Simulation summary

## LiGe₂N₃ in Cmc2₁
a fit to the RPA's screening (on r2SCAN's bands) results
screening wavenumber: 1.39 Å⁻¹

## AgBr₂ in I-4
HSEsol results
magnetic moment: 0.0 μ_B/atom